First-principles data

At the r²SCAN+D3(BJ)-ATM level, P on the S site (site 3 of 5) in Mg₃Cd₃S₅Te (Cm) (1 in 15) (remark: doubtful) shows a total spin moment per cell of 0.000 μ_B and a highest spin moment of any atom of 0.177 μ_B.
At the r²SCAN level, Ge on the As site in Sr₂As (I4/mmm) (1 in 10) shows a total spin moment per cell of 1 μ_B and a highest spin moment of any atom of 0.060 μ_B.
At the r²SCAN level, a neutral vacancy on the N sublattice (next to 1 Ge and 3 Zr) in Zr₃Ge₂SiN₈ (Imm2) (28-atom cell) (remark: doubtful: the moment doesn't fit the electron count, so bands are partly filled on this k-mesh) shows a total spin moment per cell of 0.707 μ_B and a highest spin moment of any atom of 0.064 μ_B.
At the PBEsol level, P on the O site (site 2 of 2) in orthorhombic perovskite SrZrO₃ (Pnma) (8.33% P) (remark: doubtful: the moment doesn't fit the electron count, so bands are partly filled on this k-mesh) shows a total spin moment per cell of 0.875 μ_B and a highest spin moment of any atom of 0.413 μ_B.
According to PBEsol, Cu on the Si site in SiC₂N₄ (Pn3̄m) (1 in 4) has a total spin moment per cell of 2.958 μ_B and a highest spin moment of any atom of 0.669 μ_B.
At the r²SCAN+D3(BJ)-ATM level, neutral interstitial P in Ga₄Al₄N₇P (Cm) (32-atom cell) (remark: doubtful) shows a total spin moment per cell of 0.500 μ_B and a highest spin moment of any atom of 0.092 μ_B.
At the r²SCAN level, Ag on the Mg site in post-perovskite MgGeO₃ (Cmcm) (1 in 6) shows a total spin moment per cell of 1 μ_B and a highest spin moment of any atom of 0.448 μ_B.
At the PBEsol level, a neutral vacancy on the Tl sublattice (site 2 of 2) in SrTl₂SnCl₆ (R3) (30-atom cell) shows a total spin moment per cell of 1 μ_B and a highest spin moment of any atom of 0.274 μ_B.
At the TM level, a neutral Au vacancy in MgAuF5 (P-1) (28-atom cell) shows a total spin moment per cell of 1.001 μ_B and a highest spin moment of any atom of 0.515 μ_B.
According to HISS, F on the O site (site 1 of 11) in Magnéli phase Ti₆O₁₁ (1 in 22) has a total spin moment per cell of 5 μ_B and a highest spin moment of any atom of 0.711 μ_B.
According to r²SCAN+D3(BJ), Br on the I site (next to 3 Mg) in Mg₂VI₆ (P1̄) (1 in 24) has a total spin moment per cell of 12 μ_B and a highest spin moment of any atom of 2.792 μ_B.
According to r²SCAN+D3(BJ)-ATM, a neutral vacancy on the O sublattice (next to 5 Mg and 1 Zn) in Mg₆VZnO₈ (P4/mmm) (32-atom cell) has a total spin moment per cell of 6 μ_B and a highest spin moment of any atom of 2.351 μ_B.
According to HSE06, Mg substituting for V in ZnVAlO4 (Imma) (1 in 4) has a total spin moment per cell of 5 μ_B and a highest spin moment of any atom of 1.661 μ_B.
At the PBEsol level, S substituting for Cl (site 1 of 2) in Rb2VF2Cl4 (C2/m) (1 in 16) shows a total spin moment per cell of 3 μ_B and a highest spin moment of any atom of 0.762 μ_B.
According to mBEEF, Se on the Ni site in spinel Ni₂GeO₄ (25% Se) (remark: doubtful: the cell's symmetry or starting geometry may have kept it from a lower structure) has a total spin moment per cell of 3.971 μ_B and a highest spin moment of any atom of 1.644 μ_B.
At the r²SCAN level, Fe substituting for Sb (next to 3 Se and 3 Te) in Sb2Se2Te (R3m) (1 in 14) shows a total spin moment per cell of 5 μ_B and a highest spin moment of any atom of 3.701 μ_B.
According to TM, a neutral vacancy on the Po sublattice in Ba₂PoMnO₆ (Fm3̄m) (40-atom cell) (remark: not the ground state; doubtful: the moment doesn't fit the electron count, so bands are partly filled on this k-mesh) has a total spin moment per cell of 8.764 μ_B and a highest spin moment of any atom of 2.796 μ_B.
At the r²SCAN level, Ni on the Co site in AuCoS₂ (R3̄m) (1 in 7) shows a total spin moment per cell of 1 μ_B and a highest spin moment of any atom of 0.710 μ_B.
At the PBEsol level, a neutral Mn-on-Hg antisite defect in HgMnO₃ (R3̄) (30-atom cell) shows a total spin moment per cell of 5 μ_B and a highest spin moment of any atom of 3.935 μ_B.
According to TASK, Br on the I site in Cr₂Se₂ClI (Pmm2) (1 in 4) has a total spin moment per cell of 24 μ_B and a highest spin moment of any atom of 3.458 μ_B.
At the r²SCAN level, a neutral Ag-on-Zn antisite defect in Ag₂ZnCl₄ (I4̄) (35-atom cell) shows a total spin moment per cell of 1 μ_B and a highest spin moment of any atom of 0.186 μ_B.
At the PBEsol level, Mn on the Sc site (site 2 of 2) in Sc₂PbHfO₆ (R3) (1 in 8) shows a total spin moment per cell of 4 μ_B and a highest spin moment of any atom of 3.335 μ_B.
According to PBEsol, Lu on the La site in BaLa₂RuO₆ (R3̄) (1 in 8) has a total spin moment per cell of 8 μ_B and a highest spin moment of any atom of 1.230 μ_B.
According to HLE16, neutral interstitial Br in Rb₄AuBr₃ (Cmmm) (32-atom cell) has a total spin moment per cell of 1 μ_B and a highest spin moment of any atom of 0.206 μ_B.
At the LDA level, Cd substituting for Tl (site 1 of 2) in Tl6SI4 (P4/mnc) (1 in 24) (remark: doubtful: the moment doesn't fit the electron count, so bands are partly filled on this k-mesh) shows a total spin moment per cell of 0.501 μ_B and a highest spin moment of any atom of 0.239 μ_B.
According to r²SCAN, a neutral Xe interstitial in TlCrF₆ (R3̄) (32-atom cell) has a total spin moment per cell of 12 μ_B and a highest spin moment of any atom of 2.840 μ_B.
According to OFR2, a neutral As vacancy (site 2 of 5) in In8P3As5 (P3m1) (48-atom cell) (remark: doubtful) has a total spin moment per cell of 0.334 μ_B and a highest spin moment of any atom of 0.037 μ_B.
According to SOGGA, B on the Si site in Cu₂MnSiSe₄ (I4̄2m) (1 in 4) has a total spin moment per cell of 19 μ_B and a highest spin moment of any atom of 4.175 μ_B.
At the rMS-RPBEl level, a neutral Al vacancy in Al2S2Se (I41md) (40-atom cell) shows a total spin moment per cell of 1 μ_B and a highest spin moment of any atom of 0.295 μ_B.
At the PBEsol+D3(BJ) level, a neutral vacancy on the Cl sublattice in InSbCl₆ (P312) (24-atom cell) shows a total spin moment per cell of 0.999 μ_B and a highest spin moment of any atom of 0.287 μ_B.
According to r²SCAN+rVV10, Sb on the Po site (site 1 of 3) in Tl₂Po (P3) (11.1% Sb) (remark: doubtful: the moment doesn't fit the electron count, so bands are partly filled on this k-mesh) has a total spin moment per cell of 0.749 μ_B and a highest spin moment of any atom of 0.183 μ_B.
According to PBEsol, N substituting for O in Ba2ScAsO6 (Fm-3m) (1 in 24) has a total spin moment per cell of 1 μ_B and a highest spin moment of any atom of 0.538 μ_B.